With HSE06+D3(BJ), we obtain for a two-dimensional crystal of monoclinic Sn$_4$GeSSe$_9$ (space group Cm, no. 8) (2-layer) (remark: doubtful) a conduction band minimum below the vacuum level of 5.26 eV.
With PET-MAD-S 1.6 (machine-learned potential), we obtain for the (0 0 1) facet of orthorhombic GaPd$_8$Ge$_2$ (space group Immm, no. 71) (film 11.6 angstroms in thickness) a surface energy of 1.35 J/m^2.
Calculations on an O$_{\mathrm{i}}$[0] center in rhombohedral MoVTi$_6$C$_4$ (space group R3m, no. 160) (24-site supercell) with HSE12s yield a density of states within about 0.4 eV of the Fermi energy of 0.511 states/eV per atom.
Calculations on a Ru$_{\mathrm{Ir}}$ center in monoclinic Co$_3$Ir$_4$Fe (space group C2/m, no. 12) (1 out of 16) with r²SCAN (remark: doubtful: the cells may be in different spin or electronic states, so their differences needn't come from the stated change) yield a substitution energy E$_{sub}$ of 0.35 eV.
With HSE06, we obtain for an Au$_{\mathrm{Hg}}$ center (site 3 of 5) in triclinic Hg$_5$CdTe$_6$ (space group P1, no. 1) (1 out of 10) (remark: doubtful: it includes the strain energy of another functional's geometry) a substitution energy E$_{sub}$ of 0.94 eV.
With mBEEF, we obtain for a V$_{\mathrm{Ga}}$[0] center in cubic GaFeMn$_2$ (space group Fm$\bar{3}$m, no. 225) (32-site supercell) a density of states within about 0.4 eV of the Fermi energy of 0.728 states/eV per atom, a DOS spin polarization near E$_F$ of 24.09 %, a total spin moment m$_s$ of the cell of 61.78 μ_B and a largest local spin magnetic moment μ$_{spin}$ of 3.323 μ_B.
Calculations on a V$_{\mathrm{Al}}$[0] center (site 1 of 3) in rhombohedral Al$_5$GaSb$_6$ (space group R3, no. 146) (48-site supercell) with LDA yield a calculated max. energy gap near E$_F$ of 0.499 eV and a calculated E$_{LUMO}$ − E$_{HOMO}$ of 0.000 eV.
With HSE06, we obtain for a (010)-oriented slab of Ag$_6$Au$_2$Sb (roughly 13 angstroms thick, using the ordered phase's crystallographic axes, outermost silver atoms replaced by cadmium) a work function φ of 3.93 eV.
Calculations on tetragonal VCu$_2$AgSe$_4$ (space group P$\bar{4}$2m, no. 111) with PBEsol+U yield a calculated max. energy gap near E$_F$ of 1.120 eV and a calculated E$_{LUMO}$ − E$_{HOMO}$ of 1.120 eV.
Calculations on Cd substituting for Si (site 3 of 3) in 6H-SiC (space group P63mc) (1 in 24) with PBEsol yield a substitution energy E$_{sub}$ of 5.68 eV.
With rVV10, we obtain for trigonal Ga$_2$In$_2$SeTe$_3$ (space group P3m1, no. 156) a lattice parameter a of 4.211 Å and a lattice constant c of 17.12 Å.
With BEEF-vdW, we obtain for a V$_{\mathrm{Co}}$[0] center in tetragonal NiCo$_2$Ti (space group P4/mmm, no. 123) (relative to the pure elements, supercell of 32 atoms) (remark: doubtful: it includes the strain energy of another functional's geometry) a formation enthalpy of 1.79 eV.
Calculations on an Au$_{\mathrm{Pt}}$ center in orthorhombic PtSrH$_4$ (space group Immm, no. 71) (1 out of 6) with TASK yield a calculated max. energy gap near E$_F$ of 2.900 eV and a calculated E$_{LUMO}$ − E$_{HOMO}$ of 0.000 eV.
With r²SCAN, we obtain for Au substituting for Cu in MgScCu2Ga2 (space group P-3m1) (1 in 12) a lattice parameter a of 4.273 Å, a lattice constant c of 6.137 Å, a mean distance between the dopant and its 3 nearest neighbours of 2.570 Å and a change in average atomic volume of 1.135 %.
Calculations on trigonal Hf$_5$S$_2$Se$_6$Te$_2$ (space group P3m1, no. 156) with HSE12s yield a density of states within about 0.4 eV of the Fermi energy of 0.130 states/eV per atom.
Calculations on the (010) surface of La2WO6 (space group Pmn21) (8.8 Å film) with PBEsol yield a surface energy of 0.61 J/m^2.